DFT results

Sc2RhAg [P4/mmm] by r2SCAN -> states at the Fermi level 0.69 per eV per atom
Y3Au intermetallic [Pnma] by r2SCAN -> mean Bader charge (Y) 0.99 e, mean Bader charge (Au) -2.97 e
francium lanthanum indium chloride (Fr2LaInCl6) [Fm-3m] by r2SCAN+rVV10 shifted to the HSE06 gap -> refractive index at long wavelengths 1.76, electronic permittivity 3.11, refractive index at 589 nm 1.81, Abbe number 22, onset of direct absorption at 1 per μm 4.00 eV, computed onset above band gap 0.27 eV
NH4(H2O2)F [Pnma] by r2SCAN+rVV10 shifted to the HSE06 gap -> refractive index at 589 nm (along a) 1.41, refractive index at 589 nm (along b) 1.45, refractive index at 589 nm (along c) 1.51
RbMgScO3 [Cmcm] by r2SCAN -> mean electron mass 1.10 m_e
mcbirneyite (copper(II) orthovanadate) by r2SCAN -> mean Bader basin volume (Cu) 10.5 Å³, mean Bader basin volume (V) 7.3 Å³, mean Bader basin volume (O) 13.7 Å³
CuPtSe4 [P2/m] by r2SCAN -> plasma frequency 3.17 eV, rms Fermi velocity 4.30 ×10⁵ m/s, resistivity times mean free path 22.8 ×10⁻¹⁶ Ω m², lowest plasma frequency 2.27 eV, highest plasma frequency 3.69 eV, resistivity times mean free path along best axis 17.7 ×10⁻¹⁶ Ω m²
Nb4Ga2C [Fd-3m] by r2SCAN -> mean Bader charge (Nb) 0.91 e, mean Bader charge (Ga) -0.88 e, mean Bader charge (C) -1.88 e